Calculated properties

## Zr5Se3S [Cm]
MACE-MPA-0 (machine-learned potential) results
G_Hill: 39.06 GPa
VRH Young's modulus: 101.1 GPa
maximum zone-centre vibrational frequency of the computational cell: 253.8 cm⁻¹
mixing energy relative to Zr₅Se₄ and Zr₅S₄ in the I4/m structure: 7.502 meV atom⁻¹
Poisson's ratio (Voigt–Reuss–Hill average): 0.294
isotropic aggregate VP: 4.690 km/s